Calculated properties

Ag2Cu2TiS4 [I-42m] by r2SCAN => calculated energy band gap 1.73 eV
SrAl₂P₄O₁₄ [P1̄, no. 2] by r2SCAN => calculated energy band gap 6.12 eV
ordered Hg₀.₅Cd₀.₅Te [I4̄2d, no. 122] by r2SCAN+rVV10 => calculated energy band gap 0.34 eV
MoHfP [P6̄2m, no. 189] by r2SCAN => calculated energy band gap 0.00 eV
Fe9O10 [P-1] by r2SCAN+U => calculated energy band gap 1.17 eV
ThSbTe [P4/nmm] by r2SCAN+rVV10 => calculated energy band gap 0.00 eV
TaTiLa₂N₅ [Cmc2₁, no. 36] by r2SCAN => calculated energy band gap 0.53 eV
ordered SiTe₀.₅Se₁.₅ [Cm, no. 8] by r2SCAN+rVV10 => calculated energy band gap 1.49 eV
Be₄Na₁₀Si₄O₁₇ [P4̄3m, no. 215] by r2SCAN => calculated energy band gap 4.88 eV
CuMn2(PO4)2 [P-1] by r2SCAN+U => calculated energy band gap 1.04 eV
La4Zr3O12 [P-1] by r2SCAN => calculated energy band gap 4.37 eV
MgGaAlTe4 [I-4] by r2SCAN+rVV10 => calculated energy band gap 1.72 eV
Zn3MnS4 [P3m1] by r2SCAN => calculated energy band gap 2.52 eV
Ba3WO6 [C2/m] by r2SCAN => calculated energy band gap 3.05 eV
IrSm₂LiO₆ [P2₁/c, no. 14] by r2SCAN (remark: 4f levels left out) => calculated energy band gap 0.32 eV
CrIn₂SbO₈ [Cmmm, no. 65] by r2SCAN+U => calculated energy band gap 0.52 eV
Ba2LuRuO6 [Fm-3m] by r2SCAN => calculated energy band gap 0.91 eV
TiGeF6 [Fm-3m] by r2SCAN+U => calculated energy band gap 3.04 eV
Al₂CO [R3̄m, no. 166] by r2SCAN => calculated energy band gap 1.21 eV
Ba2NiP2 [C2/m] by r2SCAN+rVV10 => calculated energy band gap 0.00 eV
Sr₃Ge₂P₄ [P2₁/c, no. 14] by r2SCAN+rVV10 => calculated energy band gap 1.12 eV
MnSO₃ [R3̄, no. 148] by r2SCAN+U => calculated energy band gap 4.45 eV
BaCu4S3 [Cmcm] by r2SCAN => calculated energy band gap 0.19 eV
Sr2Mn2O5 [Pbam] by r2SCAN+U => calculated energy band gap 1.97 eV
RbGeTaS₅ [P1̄, no. 2] by r2SCAN+rVV10 => calculated energy band gap 1.19 eV [expt.: band gap = 1.92 eV (triclinic)]
PdGdP [P6₃/mmc, no. 194] by r2SCAN => calculated energy band gap 0.00 eV
ScGaB₂O₆ [R3̄, no. 148] by r2SCAN => calculated energy band gap 5.04 eV
ZnSrCl₄ [I4₁/a, no. 88] by r2SCAN+rVV10 => calculated energy band gap 5.21 eV
IrBiO₄ [C2/c, no. 15] by r2SCAN => calculated energy band gap 0.00 eV
VCa₂O₄Cl [Pbcm, no. 57] by r2SCAN => calculated energy band gap 3.85 eV
Sn₃Sr₄O₁₀ [I4/mmm, no. 139] by r2SCAN => calculated energy band gap 2.67 eV
MnSr₂Si₂O₇ melilite by r2SCAN+U => calculated energy band gap 3.40 eV